Calculated properties

rutile O2Sn(001) surface, d_slab = 6.5 Å; optB86b-vdW; electron affinity 6.35 eV; vs lab value: O2Sn (P42/mnm): electron affinity = 4.5 eV
WAl5 (P6322), (10-10) surface, 4.2 Å film; revPBE; density of states within about 0.2 eV of the Fermi level 0.707 states/eV per atom
NaO2Ti (R3m, no. 160); r2SCAN meta-GGA; density of states within about 0.4 eV of the Fermi level 0.483 states/eV per atom
Te4Zr5(110) surface (I4/m, no. 87), d_slab = 15.2 Å; DFT (PBEsol); density of states within about 0.2 eV of the Fermi level 0.570 states/eV per atom
Al7Ga2InP10 (Pm, no. 6); MACE-MPA-0+D3(BJ) (machine-learned potential); formation energy -0.50 eV per atom
AgCa(100) surface (Cmcm, no. 63), d_slab = 6.1 Å; DFT (PBEsol); mean distance to the nearest neighbour 2.934 Å; distance between the film's outermost nuclei 4.017 Å; shortest distance between two atoms 2.778 Å
Hf3O8Zr(010) surface (Cmmm, no. 65), d_slab = 10.4 Å; DFT-LDA; electron affinity 4.71 eV
Mg4ZnO5 (C2/m); DFT (PBEsol) (remark: without LO-TO splitting); highest zone-center phonon 578 cm⁻¹
GaAl3N4 (R-3m), neutral Ga vacancy, 32-atom cell; DFT (PBE); mean outward shift of the defect site's first shell of neighbours 0.081 Å; largest shift of a host atom 0.081 Å
anatase HfO2 (I41/amd, no. 141), neutral Hf vacancy (VHf), Hf-rich case, periodic cell with 30 atoms; MACE-MPA-0 (machine-learned potential); formation energy 16.39 eV
cubic Br6K2Pt(111) surface (Fm-3m, no. 225), d_slab = 6.1 Å; r2SCAN meta-GGA; electron affinity 4.75 eV
BrCl2CsCu(100) surface (Cmcm, no. 63), d_slab = 10.8 Å; DFT (PBEsol); surface energy 0.15 J/m²
InGa3Se4 (Cm), sheet, 1 layer; HSE06@PBE (remark: doubtful); electron affinity 3.73 eV
GeSe2SnTe2, isolated sheet; DFT (PBEsol); mean distance to the nearest neighbour 2.684 Å; height between the outermost atoms 3.654 Å; lattice constant a 3.736 Å; lattice constant b 6.699 Å; mean distance from Se to its 3 nearest neighbours 2.647 Å; mean distance from Te to its 3 nearest neighbours 2.859 Å
N6Nb3Ta2V (P3, no. 143); MACE-MPA-0 (machine-learned potential); volume 11.1 Å³ per atom
Pd2Pt(001) surface (I4/mmm, no. 139), d_slab = 11.9 Å; r2SCAN meta-GGA; density of states within about 0.2 eV of the Fermi level 1.802 states/eV per atom